Calculated properties

[r2SCAN] Cu2AuZnAl (P2_1/m): resistivity–mean free path product along the worst axis = 10.9 ×10⁻¹⁶ Ω m²
[r2SCAN] NiPt3B (R-3m): resistivity–mean free path product along the worst axis = 22.8 ×10⁻¹⁶ Ω m²
[r2SCAN] YbNi4P2 (P4_2/mnm): resistivity–mean free path product along the worst axis = 15.0 ×10⁻¹⁶ Ω m²
[r2SCAN] Sc6RhSn2 (P-62m): resistivity–mean free path product along the worst axis = 63.3 ×10⁻¹⁶ Ω m², degree of transport spin polarisation = 15 %
[r2SCAN] Zr4CO (P2/m): resistivity–mean free path product along the worst axis = 24.0 ×10⁻¹⁶ Ω m², degree of transport spin polarisation = 17 %
[r2SCAN] ZrTiAg4 (P4/mmm): resistivity–mean free path product along the worst axis = 46.8 ×10⁻¹⁶ Ω m², degree of transport spin polarisation = -7 %
[r2SCAN] La4Au (I4/mmm): resistivity–mean free path product along the worst axis = 31.8 ×10⁻¹⁶ Ω m², degree of transport spin polarisation = -13 %
[r2SCAN+rVV10] Ga2SnBi (P2_1/m): resistivity–mean free path product along the worst axis = 11.7 ×10⁻¹⁶ Ω m²